Calculated properties

Within r2SCAN meta-GGA, BFO3Pb2 (Cm, No. 8) is found to have an energy of formation of -2.02 eV/atom. Within r2SCAN meta-GGA, Y3InC (Pm-3m) is found to have an energy of formation of -0.69 eV/atom. enargite-type Cu3PS4 was studied in HSE06 hybrid DFT, where its energy of formation equals -0.40 eV/atom. Within r2SCAN meta-GGA, KNaGa2Al2 (P4mm) is found to have an energy of formation of -0.10 eV/atom. Within DFT-LDA, InMg2Pd (F-43m, No. 216) is found to have an energy of formation of -0.40 eV/atom. AgBi2ClS3 (P21/m, No. 11) was studied in r²SCAN+rVV10, where its energy of formation equals -0.56 eV/atom. AlBO6Sc2 (C2/m, No. 12) was studied in DFT (PBEsol), where its energy of formation equals -3.19 eV/atom. NiAs-type BaO (P63/mmc) was studied in r2SCAN meta-GGA, where its energy of formation equals -2.64 eV/atom. Measurements on BaO (rock-salt, Fm-3m) find a formation enthalpy of -133.4 kcal/mol (298 K).